| Formula | Space group | Theory | Energy of mixing ΔE_mix (reference states: Co3Ga and Ni3Ga, both in space group Pm-3m) [meV/atom] |
|---|---|---|---|
| GaNi2Co | P4/mmm, no. 123 | SevenNet-l3i5 (machine-learned potential) | 8.811 |